Relaxed structures from a DFT study of C on N's site next to O on N's site in BN (P63/mmc); at the measured lattice

They can include metastable forms, forms that only their symmetry keeps from distorting, and reference structures, such as a clean host or a free molecule. Many lattices were held, and may come from another functional. Learned potentials proposed many of the starting structures, and made any amorphous part.

A supercell with the defect (84 B, 1 C, 82 N and 1 O atoms), relaxed in r2SCAN:
168
Lattice="-8.764 6.5056 -6.661 -8.764 6.5056 6.661 8.764 6.5056 -6.661" pbc="T T T"
C -0.01 11.571 -11.658
B -1.269 12.316 -11.656
N -1.271 13.768 -11.656
B -6.259 9.407 -8.326
B -3.754 9.409 -8.329
B -1.248 9.41 -8.322
B 1.253 9.409 -8.323
B 3.756 9.409 -8.326
N -5.006 10.131 -8.33
N -2.502 10.131 -8.337
N 0.001 10.13 -8.318
N 2.505 10.131 -8.324
B -5.006 11.577 -8.327
B -2.5 11.579 -8.328
B 0.002 11.578 -8.336
N -6.258 12.299 -8.326
N -3.754 12.3 -8.328
N -1.251 12.3 -8.319
B -6.258 13.745 -8.326
B -3.754 13.746 -8.327
B -1.25 13.744 -8.327
N -5.007 14.469 -8.326
N -2.503 14.469 -8.326
B -5.008 15.915 -8.327
N -6.259 16.637 -8.329
N -6.229 5.071 -4.996
N -3.741 5.07 -4.996
N -1.247 5.071 -4.996
N 1.249 5.07 -4.996
N 3.742 5.068 -4.996
N 6.231 5.062 -4.995
B -7.493 5.802 -4.996
B -4.993 5.794 -4.996
B -2.497 5.795 -4.996
B -0.001 5.795 -4.996
B 2.494 5.796 -4.996
B 4.988 5.795 -4.995
N -4.998 7.244 -4.996
N -2.498 7.241 -4.996
N 0.001 7.24 -4.996
N 2.5 7.24 -4.996
N 4.999 7.24 -4.995
N -7.496 7.261 -4.995
B -8.763 7.96 -4.995
B -6.255 7.972 -4.995
B -3.752 7.964 -4.996
B -1.25 7.964 -4.995
B 1.25 7.964 -4.995
B 3.752 7.963 -4.995
B 6.254 7.972 -4.995
N -8.765 9.414 -4.995
N -6.254 9.42 -4.996
N -3.751 9.411 -4.996
N -1.249 9.409 -4.996
N 1.252 9.409 -4.996
N 3.753 9.41 -4.995
B -10.017 10.129 -4.996
B -7.512 10.133 -4.996
B -5.003 10.134 -4.996
B -2.501 10.133 -4.996
B 0.001 10.133 -4.996
B 2.502 10.131 -4.996
N -10.018 11.58 -4.996
N -7.513 11.582 -4.996
N -5.003 11.578 -4.996
N -2.5 11.578 -4.996
N 0.002 11.578 -4.996
B -8.765 12.294 -4.996
B -6.254 12.295 -4.996
B -3.751 12.301 -4.996
B -1.249 12.3 -4.996
N -6.253 13.737 -4.996
N -3.75 13.745 -4.996
N -1.248 13.745 -4.996
N -8.771 13.751 -4.996
B -10.024 14.422 -4.996
B -7.495 14.457 -4.996
B -5 14.468 -4.996
B -2.499 14.469 -4.996
O -10.042 15.876 -4.995
N -7.502 15.881 -4.996
N -5 15.91 -4.996
B -8.711 16.646 -4.996
B -6.25 16.642 -4.996
B -2.503 2.902 -1.664
B 0.002 2.901 -1.664
N -3.755 3.626 -1.664
N -1.251 3.626 -1.664
N 1.254 3.625 -1.665
B -6.261 5.072 -1.664
B -3.756 5.071 -1.664
B -1.25 5.07 -1.663
B 1.254 5.07 -1.664
N -7.51 5.795 -1.656
N -5.007 5.794 -1.661
N -2.503 5.794 -1.66
N 0.002 5.794 -1.662
B -7.511 7.238 -1.666
B -5.008 7.239 -1.664
B -2.503 7.239 -1.662
B 0.003 7.239 -1.663
N -8.763 7.963 -1.664
N -6.258 7.963 -1.662
N -3.754 7.963 -1.658
N -1.25 7.963 -1.653
N 1.253 7.962 -1.665
B -11.267 9.408 -1.666
B -8.762 9.406 -1.667
B -6.259 9.407 -1.665
B -3.754 9.409 -1.662
B -1.248 9.41 -1.67
B 1.253 9.409 -1.668
N -12.519 10.131 -1.667
N -10.014 10.131 -1.667
N -7.51 10.131 -1.665
N -5.006 10.131 -1.661
N -2.502 10.131 -1.655
N 0.001 10.13 -1.674
B -15.025 11.577 -1.667
B -12.52 11.576 -1.666
B -10.014 11.576 -1.667
B -7.51 11.576 -1.666
B -5.006 11.577 -1.664
B -2.5 11.579 -1.664
B 0.002 11.578 -1.657
N -13.771 12.3 -1.669
N -11.267 12.3 -1.67
N -8.762 12.299 -1.668
N -6.258 12.299 -1.665
N -3.754 12.3 -1.664
N -1.251 12.3 -1.674
B -13.772 13.745 -1.666
B -11.268 13.744 -1.669
B -8.761 13.744 -1.667
B -6.258 13.745 -1.665
B -3.754 13.746 -1.665
B -1.25 13.744 -1.666
N -15.022 14.468 -1.669
N -12.518 14.469 -1.672
N -10.014 14.468 -1.677
N -7.511 14.468 -1.666
N -5.007 14.469 -1.665
N -2.503 14.469 -1.666
N -2.511 2.913 1.666
B -3.761 3.627 1.665
N -6.26 5.072 1.665
N -3.759 5.075 1.665
B -7.512 5.794 1.665
B -5.012 5.793 1.665
B -2.507 5.784 1.665
N -7.511 7.24 1.665
N -5.009 7.241 1.665
N -2.508 7.241 1.665
B -8.763 7.962 1.665
B -6.265 7.963 1.665
B -3.767 7.958 1.665
N -11.262 9.407 1.665
N -8.761 9.407 1.665
N -6.26 9.407 1.665
N -3.753 9.403 1.665
B -12.513 10.131 1.665
B -10.013 10.131 1.665
B -7.514 10.132 1.665
B -5.018 10.134 1.665
B -2.543 10.155 1.666
N -7.51 5.794 4.986
B -7.511 7.238 4.995
N -8.763 7.963 4.994
